Simulation summary

Calculations on ZnGa2GeN4 (I-42m, tetragonal) with HSE06+D3 yield a volume of 11 Å3/atom.
With DFT (r2SCAN), we obtain for ordered V3Ge0.5Si0.5(201) (Pm-3, cubic) an electron work function of 4.3 eV.
Calculations on spinel cobalt chromite (Fd-3m, cubic) (temperature: 300) with Boltzmann equation in the hybrid HSE06 (remark: without scattering by spins) yield a direction-averaged lattice thermal conductivity κ_lat at 300 K from the HSE06 phonon BTE of 54.60 W/m·K, a min. principal κL (300 K, BTE, HSE06) of 54.60 W/m·K and a κL,max/κL,min at 300 K (HSE06, BTE) of 1.00.
With DFT (r2SCAN), we obtain for Mg5Ag (Amm2, orthorhombic) a volume of 21 Å3/atom.